MnY4S7 (space group No. 8), anion: S
functional: r2SCAN
hydrolysis reaction energy ΔE for H2S generation: -0.61 eV per H₂O